BaFI, free-standing 2D crystal by DFT (PBEsol) (remark: doubtful) -> mean interatomic distance between barium and its 4 nearest neighbouring atoms 2.637 angstrom
BaCaF2Cl2 (Imma) by DFT (PBE) -> mean interatomic distance between barium and its 4 nearest neighbouring atoms 2.721 angstrom